Calculated properties

1. gaseous CoCp(NCMe), name: (acetonitrile)(cyclopentadienyl)cobalt: ωB97M-V//ωB97X-D3(BJ) (remark: a ground state's spin is unsure; spin-contaminated) energy of the optimised anion relative to the vertically formed anion -0.63 eV